Compound, Symmetry, System, Method, Result
Ti4Zn2ON, C2/m, superlattice period 2 + 2, r²SCAN, average nearest-neighbor distance around N (CN = 6) 2.072 angstrom; average nearest-neighbor distance around O (CN = 6) 2.115 angstrom
CrTi2HfN4, Cm, -, PBEsol, average nearest-neighbor distance around N (CN = 6) 2.130 angstrom